Simulation summary

Hf0.5Zr0.5O2:Si (9.38 cat%) in the monoclinic P21/c phase, fully relaxed Zr15Hf14Si3O64 supercell, one special quasi-random structure; r2SCAN+rVV10 (remark: not checked against measurements; the monoclinic phase is strongly distorted); shortest edge of the pseudocubic cell 5.070 Å; middle edge of the pseudocubic cell 5.092 Å; longest edge of the pseudocubic cell 5.349 Å
P/N co-substituted anatase TiO2 with 2 P on the Ti sublattice and 2 N on the O sublattice per 8 f.u., relaxed to zero stress, lowest-energy configuration sampled, SG P21; r2SCAN+rVV10 (remark: not checked against measurements); shortest lattice constant 3.721 Å; middle lattice constant 3.721 Å; longest lattice constant 9.881 Å; volume per formula unit 33.98 Å³; largest displacement from an ideal site 1.00 Å
the gas-phase dissociative ionization e⁻ + PtI4 → PtI3⁺ (rearranged) + I + 2 e⁻; r2SCAN-D4//ωB97X-D3(BJ) (remark: not checked against measurements; a ground state's spin is unsure); thermochemical threshold energy at 0 K 10.10 eV
OH-terminated α-cristobalite SiO2(101) (4.9 single silanols/nm²), etch step (*O)2SiF2 + CF2(g) → (*O)SiF2-CF2-*O (CF2 inserting into the Si-O back bond; once the site has reacted with 1 HF), simulation cell with a 1.63 nm² cross-section parallel to the surface; RPBE//r2SCAN+rVV10 (remark: not checked against measurements); adsorption energy before reaction (negative if bound) -0.10 eV; reaction energy (from the separated reactants to the product) -0.33 eV
Be,O-codoped wurtzite AlN with 8.33% of the cation sites occupied by Be and 8.33% of the anion sites by O, unstressed single-domain crystal, disorder represented by a single Al44Be4N44O4 quasirandom cell; DFT-LDA (remark: the same calculation in r2SCAN+rVV10 missed its lab check); piezoelectric constant d33 6.2 pm/V; piezoelectric constant d31 -2.0 pm/V; piezoelectric constant d15 -2.3 pm/V; piezoelectric constant d33,f of a clamped film (along c) 5.07 pm/V
gaseous WO2I, name: iododioxotungsten; ωB97M-V//ωB97X-D3(BJ); W 5d share of the orbital emptied by vertical ionization 58 %; W 6s share of the orbital emptied by vertical ionization 23 %; O 2p share of the orbital emptied by vertical ionization 12 %; root-mean-square radius of the orbital emptied by vertical ionization 1.5 Å
SiHCl3 adsorbed on Ni-terminated δ-Ni2Si(100) (axes b < a < c); rev-vdW-DF2 (remark: some starts fell apart, so it may be short-lived); zero-point energy change on adsorption -0.03 eV; net Bader charge on the adsorbate -0.15 e; work function change on adsorption (one adsorbate per 1.05 nm²) 0.46 eV; highest harmonic wavenumber of the adsorbate 1837 cm-1
monoclinic ZrO2(010) sandwiched between TiN(001) electrodes with an excess of 5.5 O atoms/nm², Zr atom (bonded to 6 O at 1.95 to 2.18 Å; 3.1 Å into the monoclinic ZrO2(010) from the electrode's outer plane) in a stack; PBEsol ΔSCF on r2SCAN geometries (remark: atoms' shifts narrowly missed their lab check; one small model of the interface; the oxide's binding energies are probably too high); difference of the Zr 3d binding energy from that of gaseous ZrF4 (the solid's counted from the Fermi level, and the gas's from the vacuum level) -9.33 eV
baddeleyite-type hafnia, S_O–C_O pair, charge -2, on the O site with 4 Hf at 2.14 to 2.25 Å and the O site with 3 Hf at 2.04 to 2.14 Å, atom: C with 4 Hf at 2.09 to 2.17 Å and 2 O at 2.61 to 2.69 Å, part of the defect; r2SCAN meta-GGA; Bader charge of C (ground state) -1.82 e
β-Si3N4 (space group P63/m), vanadium (V, which isn't a vacancy) on Si's site, net spin 1 μB at charge 0 and 2 μB at charge -1; r2SCAN meta-GGA (remark: such energies were too low in their lab check); vertical emission energy if radiative (electron capture at charge 0) 1.88 eV; vertical photoionization energy (electron release from charge -1) 3.34 eV; vertical emission energy if radiative (hole capture at charge -1) 1.65 eV; vertical photoionization energy (hole release from charge 0) 3.10 eV
HfO2:Al,Ce (antipolar Pbca, Al = 12.5% of cations, Ce = 6.25% of cations, compensating V_O = 3.12% of O sites), fully relaxed Hf26Al4Ce2O62 supercell, one special quasi-random structure; DFT (PBEsol) (remark: not checked against measurements); shortest edge of the pseudocubic cell 5.002 Å; middle edge of the pseudocubic cell 5.040 Å; longest edge of the pseudocubic cell 5.149 Å
unsupported (110) thin film of I41/amd anatase TiO2 with a thickness of 6 metal-atom layers, unpassivated; r2SCAN+rVV10 (remark: not checked against measurements; the k-mesh can miss a band edge); ionisation energy (mean of both faces) 7.38 eV; electron affinity (mean of both faces) 4.25 eV; theoretical band gap (counting any surface states) 3.12 eV
W substituting for Si at the coincidence interface of tetragonal WSi2(110) with Ta-terminated WC-type TaN(0001), one antisite atom per 0.71 nm², matched at 4:9 surface cells, rotated by 0.2°, TaN strained by 3.1% and 2.3%; r2SCAN meta-GGA (remark: not checked against measurements; an idealized interface, with no sites tried inside the TaN; the host has moments that may be an artifact; the conductor would break within itself first); free-surface segregation energy from a substitutional site in bulk WSi2 (negative if bound) (antisite atom on the WSi2 fracture surface) -3.51 eV
amorphous In-Ga-Zn-O (In:Ga:Zn = 1:2:1), O atom (bonded to 3 Ga; 3.45 Å from the defect) at an O vacancy (charge +2; the missing O was bonded to 2 Ga and 1 Zn; nearest metals Zn at 2.1 Å, Ga at 2.7 Å, Ga at 2.9 Å, Ga at 3.3 Å and Ga at 3.3 Å); r2SCAN meta-GGA (remark: not checked against measurements; a learned potential made the glass; includes a lasting rearrangement of the glass; without the cell's charged background, about 0.2 eV higher per unit of positive charge; with the core hole its sign may differ); initial-state O 1s binding-energy shift (relative to its element's mean in the defect-free film) 0.40 eV; initial-state O 1s binding-energy shift (relative to the same atom without the defect) 0.17 eV
gaseous HBr⁺, doublet, cation of: hydrogen bromide; ωB97X-D3(BJ); Hirshfeld charge on the Br atom 0.77 e; Hirshfeld charge on the H atom 0.23 e; Hirshfeld spin population on the Br atom 0.98; Hirshfeld spin population on the H atom 0.01
gas-phase dissociative ionization e⁻ + GeMe3(vinyl) → GeMe2(vinyl)⁺ + CH3 + 2 e⁻; ωB97M-V//ωB97X-D3(BJ) (remark: not checked against measurements); thermochemical threshold energy at 0 K 9.56 eV
the gas-phase dissociative ionization e⁻ + MnOBr2 → MnOBr⁺ (rearranged) + Br + 2 e⁻; CCSD(T)//ωB97X-D3(BJ) (remark: not checked against measurements; some of this molecule's thresholds have a large triples correction; spin-contaminated); thermochemical threshold energy at 0 K 11.85 eV
gas-phase dissociative ionization e⁻ + Ru(PMe3) → Ru + PMe3⁺ + 2 e⁻; PBE0-D3(BJ)//ωB97X-D3(BJ) (remark: not checked against measurements; an atom's spin-orbit lowering may be too small); thermochemical threshold energy at 0 K 9.05 eV
a shorted capacitor of tetragonal (P4mm) BaTiO3 (001) between SrO-ended SrRuO3(001) electrodes, 17 cation planes thick, ending in TiO2, at -0.6% biaxial strain, cubic perovskite SrRuO3 strained to fit the film, abrupt single-domain model; LDA on r2SCAN+rVV10 geometries (remark: the same calculation in HSE06 missed its lab check; sensitive to spin; a band edge may be pinned at the Fermi level); electron barrier (interface that the polarization points away from) 0.86 eV; electron barrier (interface that the polarization points toward) 0.06 eV; hole barrier (interface that the polarization points away from) 0.91 eV; hole barrier (interface that the polarization points toward) 1.71 eV
reaction 1/2 [RhCl3]2(g) + 4 AlI3(g) → RhAl(s) + 3 AlClI2(g) + 3 I2(g); ωB97M-V with measured sublimation enthalpies and rev-vdW-DF2's formation energy of the solid (remark: this method missed its lab check); reaction enthalpy at 298 K -1.70 eV
m-zirconium dioxide, Cl_O, charge 0, spin 1/2, on the O site with 3 Zr at a mean 2.09 Å, about C1 symmetry, nucleus: Zr with 7 O at 2.06 to 2.30 Å, 3.3 Å from the atom with the most spin; PBEsol on HSE06 geometries (remark: hardly checked against measurements for such a metal; much of the isotropic part may be the PAW potential's error; the isotropic part is numerically unsure by about 3 MHz; the orbital term is left out, and may be large; the isotropic part lacks core polarization); isotropic ⁹¹Zr hyperfine coupling a 4.36 MHz
gas-phase dissociative ionization e⁻ + GaMe2(O2CH) → GaMe(O2CH) + CH3⁺ + 2 e⁻; r2SCAN-D4//ωB97X-D3(BJ) (remark: not checked against measurements); thermochemical threshold energy at 0 K 13.23 eV
amorphous In-Ga-Zn oxide (In:Ga:Zn = 1:3:6), Zn atom (bonded to 4 O; 2.76 Å from the defect) at an O vacancy holding two H (charge 0; as two H on metals; the missing O was bonded to 1 Ga and 3 Zn; nearest metals Ga at 1.9 Å, Zn at 2.0 Å, Zn at 2.0 Å, Zn at 2.3 Å and Ga at 3.4 Å); HSE06 on r2SCAN geometries (remark: such values missed their lab check; a learned potential made the glass); quadrupole coupling C_Q of ⁶⁷Zn 37.1 MHz
amorphous silicon oxycarbide with 9% C and no H (modelled as Si42C10O64), reaction Si-O + H2O → Si-OH + H-O of one molecule with one Si-O bond, lowest found in a search over such bonds; r2SCAN+rVV10 (remark: barely checked against measurements; the glass is a bond-switching model; probably about 0.2 eV too low, to judge by coupled cluster on molecules); transition-state energy (relative to the free gas and the empty glass) -0.21 eV
*COOH → *CO2 + *H on CoSi2(111) (Si-terminated); harmonic transition-state theory on RPBE//rev-vdW-DF2; log10 of the forward rate constant in s⁻¹ (200 °C) 3.4; log10 of the forward rate constant in s⁻¹ (300 °C) 5.1; log10 of the forward rate constant in s⁻¹ (400 °C) 6.3; log10 of the backward rate constant in s⁻¹ (300 °C, per site at unit coverages) 2.1
amorphous-phase InGaZnO4, Ga atom (neighbours O at 1.79, 1.86 and 1.93 Å; H at 1.63 Å; nearest metal Ga at 3.28 Å; 1.63 Å from the defect) at an O vacancy holding one H (charge 0; as H on metal; the missing O was bonded to 2 Ga and 1 Zn; nearest metals Zn at 1.8 Å, Ga at 1.9 Å, Ga at 1.9 Å, Zn at 3.2 Å and In at 3.3 Å); r2SCAN meta-GGA (remark: a learned potential made the glass; it may ionize in a larger cell; this form is never the stable one in HSE06); net s spin on the atom (in its PAW sphere) 0.004 electrons; net p spin on the atom (in its PAW sphere) 0.009 electrons; net d spin on the atom (in its PAW sphere) 0.004 electrons
amorphous In-Ga-Zn-O (In:Ga:Zn = 3:1:2), Zn atom (bonded to 4 O at 1.91 to 2.26 Å), melt-quench model no. 3, without defects; HSE06 on r2SCAN geometries (remark: such values missed their lab check; a learned potential made the glass); quadrupole coupling C_Q of ⁶⁷Zn 38.0 MHz
electron attachment to an isolated C3F6 molecule with dissociation into neutral C2F3 and the CF3⁻ anion, parent molecule: hexafluoropropene; PBE0-D3(BJ)//ωB97X-D3(BJ) (remark: not checked against measurements); thermochemical threshold energy at 0 K 3.01 eV
CH2OH* → HCHO* + H* on Ni(111); harmonic transition-state theory on optB88-vdW//rev-vdW-DF2 (remark: the same calculation in rev-vdW-DF2 missed its lab check on barriers); log10 of the forward rate constant in s⁻¹ (200 °C) 7.5; log10 of the forward rate constant in s⁻¹ (300 °C) 8.5; log10 of the forward rate constant in s⁻¹ (400 °C) 9.2; log10 of the backward rate constant in s⁻¹ (300 °C, per site at unit coverages) 4.2
*SiF2I2 → *SiF2I + *I on Mo3Si(110) (Si-terminated); optB88-vdW//rev-vdW-DF2 (remark: the same calculation in rev-vdW-DF2 missed its lab check; the barrier may be too low, as DFT didn't follow the whole path); activation barrier from the adsorbed reactant 0.01 eV; energy of the transition state relative to the gas-phase reactant -1.72 eV
Ru(chd)(CO)3 adsorbed on Ru/Si-terminated CsCl-type RuSi(110), chd: 1,3-cyclohexadiene; detailed balance with unit sticking on rev-vdW-DF2 (remark: this method missed its lab check on binding energies); log10 of the desorption rate constant in s⁻¹ (200 °C) 11.1; log10 of the desorption rate constant in s⁻¹ (300 °C) 12.2; log10 of the desorption rate constant in s⁻¹ (400 °C) 13.0
P21/c-phase Hf0.5Zr0.5O2 with 12.5% of the cation sites taken by Al and 6.25% of the anion sites taken by F, fully relaxed Hf14Zr14Al4O60F4 supercell, one special quasi-random structure; r2SCAN+rVV10 (remark: not checked against measurements); mean optical permittivity 4.43